Calculations on CoPd5Pb2Bi2Se4 in C2 with r2SCAN yield a net magnetic moment μ of 0.12 Bohr magnetons per atom. With HSE06, we obtain for CsBa2Be2(BC4O12)(CO3)2 in I-42d, tetragonal a net magnetic moment μ of 0.00 Bohr magnetons per atom. Calculations on Sr3O2 in P-3m1 with r2SCAN yield a net magnetic moment μ of 0.00 Bohr magnetons per atom. With r2SCAN, we obtain for Au2TiSi in Pmmm, orthorhombic a net magnetic moment μ of 0.00 Bohr magnetons per atom. Calculations on KBe4P3 in P-43m with r2SCAN yield a net magnetic moment μ of 0.00 Bohr magnetons per atom. Calculations on Sr2Y2CP2 in Cm with r2SCAN (remark: the magnetic order is undecided) yield a net magnetic moment μ of 0.05 Bohr magnetons per atom. Calculations on ScGaAl2O6 in R3, rhombohedral with r2SCAN yield a net magnetic moment μ of 0.00 Bohr magnetons per atom. Calculations on Fe10O13(OH)4·4H2O in C2 with r2SCAN+U yield a net magnetic moment μ of 0.00 Bohr magnetons per atom.